DFT results

We ran PBE+D3(BJ) on an aluminum atom occupying a silicon lattice site in orthorhombic silicon(IV) sulfide (on 1 of 16 sublattice sites) (remark: doubtful) and found that its net spin magnetisation per cell is 0.175 μB and its maximum spin magnetic moment on a single atom is 0.015 μB. We ran PBEsol on the neutral silicon self-interstitial in GeSi2 (P-3m1) (24-atom simulation cell) and found that its theoretical E_LUMO − E_HOMO is 0.000 eV. When a two-dimensional (2D) nanosheet of Se4SnTi (P2_1/m) (2-layer slab) is calculated with PBE+D3(BJ), the energy of cleavage is 0.43 J m-2. When a selenium atom occupying a chlorine lattice site in ClCsHK (P4mm) (on 1 of 8 sublattice sites) is calculated with r2SCAN+D3(BJ) (remark: doubtful: it includes the strain energy of another functional's geometry), the ΔE_sub is 3.25 eV. We ran LDA on Nb3O10Ta (Pm) (remark: doubtful: it includes the strain energy of another functional's geometry) and found that its E_mix (ref. Ta2O5 and Nb2O5, both Pbam) is 0.711 meV per atom. When a copper atom occupying a silicon lattice site (next to 2 Co and 2 Ni) in CoNi2Si6 (Immm) (on 1 of 24 sublattice sites) is calculated with PBEsol, the a-axis length is 3.768 angstrom, the unit cell dimension b is 5.367 angstrom, the c is 11.34 angstrom, the avg. dopant–NN distance (4 neighbors) is 2.446 angstrom and the per-atom volume change ΔV/V_0 is 0.127 %. We ran r²SCAN on a (010)-oriented O4TiV surface (Pc) (9.1 Å thick film) and found that its maximum spin magnetic moment on a single atom is 1.190 μB. We ran PBEsol on a (11-20)-oriented CGePbSi surface (R3m) (7.6 Å thick film) and found that its specific surface energy is 0.91 J m-2. We ran PBEsol on the (010) surface of Ge2N2O (Cmc21) (8.7 Å film) and found that its VBM depth below vacuum is 6.62 eV. When C substituting for N (next to 2 Mo and 4 Ti) in TiMoN (I-4m2) (under +0.8% of biaxial strain in the (001) plane, 10% C) is calculated with PBE, the a-axis length is 4.280 angstrom, the c is 8.007 angstrom, the avg. dopant–NN distance (6 neighbors) is 2.112 angstrom and the per-atom volume change ΔV/V_0 is 0.687 %. We ran PBEsol on a (100)-oriented O6Sr2TiZr surface (I4/m) (5.6 Å thick film) and found that its theoretical E_g^dir is 3.593 eV. When a neutral manganese monovacancy in rutile manganous fluoride (P4_2/mnm) (24-atom simulation cell) is calculated with AM05 (remark: doubtful: the moment doesn't fit the electron count, so bands are partly filled on this k-mesh), the net spin magnetisation per cell is 3.482 μB and the maximum spin magnetic moment on a single atom is 4.010 μB.